{"formula": "the reaction HCOOH* → COOH* + H* on Cu(111)", "xc": "harmonic transition-state theory on r2SCAN+rVV10//rev-vdW-DF2", "remark": "the same calculation in rev-vdW-DF2 missed its lab check on barriers", "log10 of the forward rate constant in s⁻¹ (200 °C)": 2.7, "log10 of the forward rate constant in s⁻¹ (300 °C)": 4.4, "log10 of the forward rate constant in s⁻¹ (400 °C)": 5.6, "log10 of the backward rate constant in s⁻¹ (300 °C, per site at unit coverages)": 5.9, "log10 of the reaction probability per collision from the gas (300 °C)": -6.4}
{"formula": "CH3Br(a) → CH3(a) + Br(a) on the Mo(111) facet", "xc": "harmonic transition-state theory on optB88-vdW//rev-vdW-DF2", "remark": "the same calculation in rev-vdW-DF2 missed its lab check on barriers", "log10 of the forward rate constant in s⁻¹ (200 °C)": 11.7, "log10 of the forward rate constant in s⁻¹ (300 °C)": 11.9, "log10 of the forward rate constant in s⁻¹ (400 °C)": 11.9, "log10 of the backward rate constant in s⁻¹ (300 °C, per site at unit coverages)": -8.9, "log10 of the reaction probability per collision from the gas (300 °C)": 0.0}
{"formula": "CH2C* + O* -> CHC* + OH* on Rh (111)", "xc": "harmonic transition-state theory on RPBE//rev-vdW-DF2", "log10 of the forward rate constant in s⁻¹ (200 °C, per site at unit coverages)": -2.2, "log10 of the forward rate constant in s⁻¹ (300 °C, per site at unit coverages)": 0.5, "log10 of the forward rate constant in s⁻¹ (400 °C, per site at unit coverages)": 2.5, "log10 of the backward rate constant in s⁻¹ (300 °C, per site at unit coverages)": 6.5}
{"formula": "elementary step Mo(NH3)F4* → MoF4* + NH3* on the Mo/N termination of β-Mo2N(001)", "xc": "harmonic transition-state theory on rev-vdW-DF2", "remark": "this method missed its lab check on barriers; the barrier may be too low, as DFT didn't follow the whole path", "log10 of the forward rate constant in s⁻¹ (200 °C)": 2.2, "log10 of the forward rate constant in s⁻¹ (300 °C)": 4.0, "log10 of the forward rate constant in s⁻¹ (400 °C)": 5.2}
{"formula": "CH2C(O)CHCO* + O* -> CHC(O)CHCO* + OH* on Ru (10-11)", "xc": "harmonic transition-state theory on r2SCAN+rVV10//rev-vdW-DF2", "remark": "the same calculation in rev-vdW-DF2 missed its lab check on barriers", "log10 of the forward rate constant in s⁻¹ (200 °C, per site at unit coverages)": -4.7, "log10 of the forward rate constant in s⁻¹ (300 °C, per site at unit coverages)": -1.6, "log10 of the forward rate constant in s⁻¹ (400 °C, per site at unit coverages)": 0.6, "log10 of the backward rate constant in s⁻¹ (300 °C, per site at unit coverages)": 3.6}
{"formula": "*Al(CH3)3I → *Al(CH3)2I + *CH3 on the Al-terminated (110) facet of Al3Ti", "xc": "harmonic transition-state theory on rev-vdW-DF2", "remark": "this method missed its lab check on barriers; only an estimate, as no saddle converged", "log10 of the forward rate constant in s⁻¹ (200 °C)": 9.1, "log10 of the forward rate constant in s⁻¹ (300 °C)": 9.9, "log10 of the forward rate constant in s⁻¹ (400 °C)": 10.4}
{"formula": "the reaction EtCpH* → (EtCp)* + H* on Ni/Si-terminated NiSi(010) (axes b < a < c)", "case": "EtCpH: 1-ethylcyclopentadiene", "xc": "harmonic transition-state theory on RPBE//rev-vdW-DF2", "log10 of the forward rate constant in s⁻¹ (200 °C)": 5.2, "log10 of the forward rate constant in s⁻¹ (300 °C)": 6.7, "log10 of the forward rate constant in s⁻¹ (400 °C)": 7.7, "log10 of the backward rate constant in s⁻¹ (300 °C, per site at unit coverages)": 6.7, "log10 of the reaction probability per collision from the gas (300 °C)": -5.5}
{"formula": "reaction Al(C2H5)3* → Al(C2H5)2* + C2H5* on Al/Ni-terminated NiAl(110) precovered with 3.2 C2H5 per nm²", "case": "slab area 0.94 × 10⁻¹⁴ cm² per cell", "xc": "harmonic transition-state theory on r2SCAN+rVV10//rev-vdW-DF2", "remark": "the same calculation in rev-vdW-DF2 missed its lab check on clean surfaces' barriers; the saddle has no imaginary mode on a rigid slab; may be too fast, as any rise to the separated fragments isn't counted", "log10 of the forward rate constant in s⁻¹ (200 °C)": 10.0, "log10 of the forward rate constant in s⁻¹ (300 °C)": 10.5, "log10 of the forward rate constant in s⁻¹ (400 °C)": 10.8, "log10 of the reaction probability per collision from the gas (300 °C, if the layer doesn't block it)": 0.0}
{"formula": "reaction Ir(CH3C(O)CHC(CH2)O)* → Ir* + CH3C(O)CHC(CH2)O* on Si-terminated IrSi(011) (axes b < a < c)", "xc": "harmonic transition-state theory on rev-vdW-DF2", "remark": "this method missed its lab check on barriers; the surface itself rearranges; the barrier may be too low, as DFT didn't follow the whole path; DFT didn't follow the whole path", "log10 of the forward rate constant in s⁻¹ (200 °C)": 1.8, "log10 of the forward rate constant in s⁻¹ (300 °C)": 3.8, "log10 of the forward rate constant in s⁻¹ (400 °C)": 5.1, "log10 of the backward rate constant in s⁻¹ (300 °C, per site at unit coverages)": 3.4}
{"formula": "reaction TiBr4* + SiH3* → TiBr3* + SiH3Br* on Si-terminated C49-TiSi2(021) (axes a < c < b)", "xc": "harmonic transition-state theory on optB88-vdW//rev-vdW-DF2", "remark": "the same calculation in rev-vdW-DF2 missed its lab check on barriers; the barrier may be too low, as DFT didn't follow the whole path; a lower minimum lies just before the saddle; DFT didn't follow the whole path", "log10 of the forward rate constant in s⁻¹ (200 °C, per site at unit coverages)": 3.4, "log10 of the forward rate constant in s⁻¹ (300 °C, per site at unit coverages)": 4.9, "log10 of the forward rate constant in s⁻¹ (400 °C, per site at unit coverages)": 6.0}
{"formula": "the reaction Ir(cyclo[CH2CH2CHCHCH2CHCHCH])* → Ir* + cyclo[CH2CH2CHCHCH2CHCHCH]* on Al/Ir-terminated IrAl(110)", "xc": "harmonic transition-state theory on r2SCAN+rVV10//rev-vdW-DF2", "remark": "the same calculation in rev-vdW-DF2 missed its lab check on barriers", "log10 of the forward rate constant in s⁻¹ (200 °C)": -13.8, "log10 of the forward rate constant in s⁻¹ (300 °C)": -9.0, "log10 of the forward rate constant in s⁻¹ (400 °C)": -5.6, "log10 of the backward rate constant in s⁻¹ (300 °C, per site at unit coverages)": 1.4}
{"formula": "the reaction SiCl4* → SiCl3* + Cl* on Ir(111)", "xc": "harmonic transition-state theory on r2SCAN+rVV10//rev-vdW-DF2", "remark": "the same calculation in rev-vdW-DF2 missed its lab check on barriers; the saddle is mainly another motion than the bond's breaking", "log10 of the forward rate constant in s⁻¹ (200 °C)": 6.8, "log10 of the forward rate constant in s⁻¹ (300 °C)": 7.7, "log10 of the forward rate constant in s⁻¹ (400 °C)": 8.4, "log10 of the backward rate constant in s⁻¹ (300 °C, per site at unit coverages)": -7.4, "log10 of the reaction probability per collision from the gas (300 °C)": -2.6}
{"formula": "CCCH2CH(O)O(a) → CCCH2CHO(a) + O(a) on the W(110) facet", "xc": "harmonic transition-state theory on optB88-vdW//rev-vdW-DF2", "remark": "the same calculation in rev-vdW-DF2 missed its lab check on barriers", "log10 of the forward rate constant in s⁻¹ (200 °C)": 8.7, "log10 of the forward rate constant in s⁻¹ (300 °C)": 9.5, "log10 of the forward rate constant in s⁻¹ (400 °C)": 10.2, "log10 of the backward rate constant in s⁻¹ (300 °C, per site at unit coverages)": 1.6}
{"formula": "reaction OSiO(a) → SiO(a) + O(a) on Al-terminated γ-TiAl(110)", "xc": "harmonic transition-state theory on RPBE//rev-vdW-DF2", "log10 of the forward rate constant in s⁻¹ (200 °C)": 9.7, "log10 of the forward rate constant in s⁻¹ (300 °C)": 10.3, "log10 of the forward rate constant in s⁻¹ (400 °C)": 10.7, "log10 of the backward rate constant in s⁻¹ (300 °C, per site at unit coverages)": 6.7}
{"formula": "the reaction Al(CH3)3Cl* → Al(CH3)3* + Cl* on Co(0001)", "xc": "harmonic transition-state theory on optB88-vdW//rev-vdW-DF2", "remark": "the same calculation in rev-vdW-DF2 missed its lab check on barriers; a bond is so stretched that an adsorbate may be little more than its pieces; only an estimate, as no saddle converged; a reactant or product has no intact minimum", "log10 of the forward rate constant in s⁻¹ (200 °C)": 10.0, "log10 of the forward rate constant in s⁻¹ (300 °C)": 10.4, "log10 of the forward rate constant in s⁻¹ (400 °C)": 10.6}
{"formula": "transfer of one CH3CH(CH3)OH ligand from adsorbed Ti(CH3CH(CH3)OH)(NH) onto the N/Ti-terminated TiN(100) surface to leave adsorbed Ti(NH)", "xc": "harmonic transition-state theory on RPBE//rev-vdW-DF2", "log10 of the forward rate constant in s⁻¹ (200 °C)": 5.1, "log10 of the forward rate constant in s⁻¹ (300 °C)": 6.5, "log10 of the forward rate constant in s⁻¹ (400 °C)": 7.6, "log10 of the backward rate constant in s⁻¹ (300 °C, per site at unit coverages)": 10.9}
{"formula": "loss of one F atom from adsorbed Al(CH3)2ClF to the surface, forming Al(CH3)2Cl* and F*, on Al-terminated RuAl(100)", "xc": "harmonic transition-state theory on optB88-vdW//rev-vdW-DF2", "remark": "the same calculation in rev-vdW-DF2 missed its lab check on barriers", "log10 of the forward rate constant in s⁻¹ (200 °C)": 5.0, "log10 of the forward rate constant in s⁻¹ (300 °C)": 6.1, "log10 of the forward rate constant in s⁻¹ (400 °C)": 6.8, "log10 of the backward rate constant in s⁻¹ (300 °C, per site at unit coverages)": 9.8}